DFT (r2SCAN) run on AgSbSe₂F₆ (100) surface (space group C2/c), terminated by AgF₂ over F, from the bulk band edges finished: ionization energy = 7.94 eV
RPA+ on r²SCAN's orbitals run on titanium dioxide (TiO₂), migration of the Ti vacancy, anatase, q=-4 (remark: not checked against measurements) finished: migration barrier (one hop, over the shortest distance, 3.05 Å) = 1.83 eV
DFT (r2SCAN) run on GdVO4 (space group I41/amd), neutral O vacancy, O-rich finished: formation energy = 5.68 eV
r²SCAN with HSE06 band edges run on K₂CdO₂ (space group Pbcn), F_O center (remark: further charges may be stable) finished: unpaired electrons (charge +1) = 0.00, unpaired electrons (charge 0) = 1
r²SCAN with HSE06 band edges run on CBTS (BaCu₂SnS₄) (space group P3₁21), Ba_Cu center, in the growth environment that most promotes this defect finished: formation energy with Fermi level at valence band top (charge +1) = 1.21 eV, formation energy with Fermi level at valence band top (charge 0) = 2.58 eV, formation energy with Fermi level at valence band top (charge -1) = 3.70 eV
r²SCAN+U run on double perovskite Ca₂FeSbO₆ (010) surface, terminated by 2 O over Ca, from the bulk band edges finished: electron affinity = 4.18 eV
r²SCAN with HSE06 band edges run on Ca₃HfZr₂N₆ (space group C2/m), V_N center, Wyckoff 4i, at 0.17 0 0.06 in direct coordinates (remark: further charges may be stable) finished: unpaired electrons (charge +3) = 0.00, unpaired electrons (charge +2) = 1
DFT (r2SCAN) run on LaNiBN (space group P4/nmm), dilute Zr dopant (remark: it replaces La) finished: heat of solution at saturation = 1.76 eV, change of volume = -10.5 Å³ per solute atom
DD-RSH-CAM run on K₃Al₂As₃ (space group P2₁/m), Si_Al center finished: transition level above valence band (+1/0) = 1.84 eV, transition level below conduction band (+1/0) = 0.64 eV, transition level above valence band (0/-1) = 1.97 eV, transition level below conduction band (0/-1) = 0.51 eV
DFT (r2SCAN) run on Tb₃NiSi₂ (001) surface (space group Pnma), terminated by Tb over Si finished: work function = 3.48 eV
hybrid DFT (HSE06) run on SrCuV2O7 (space group Pnma), (100) surface, ending in O over O and V, from the bulk band edges finished: ionization energy = 9.69 eV
DFT (r2SCAN) run on Zr₄N (001) surface (space group Cmce), terminated by Zr over 2 Zr finished: work function = 4.29 eV